{"formula": "In2P4Sr3", "sg": "Pnnm", "case": "temperature: 600, carriers: holes, doping: 19", "xc": "strained cells' stresses (r2SCAN+rVV10)", "longitudinal modulus, as AMSET was given it [GPa]": 92}
{"formula": "GaHgSbTe", "sg": "R3m", "xc": "Boltzmann equation in r2SCAN+rVV10", "share of the lattice thermal conductivity that is tunnelling between modes at 300 K by the Boltzmann equation in r2SCAN [%]": 3.45, "mean width of the phonons, as a share of their frequency, at 300 K by the Boltzmann equation in r2SCAN [%]": 4.53}
{"formula": "HfN4Zr2", "sg": "Cmc21", "case": "non-spin-polarized", "xc": "r2SCAN+rVV10", "density [g/cm³]": 8.19, "cohesive energy [eV/atom]": 7.25}
{"formula": "Mg6O8Ti", "sg": "Fm-3m", "xc": "r2SCAN meta-GGA", "bulk modulus [GPa]": 148}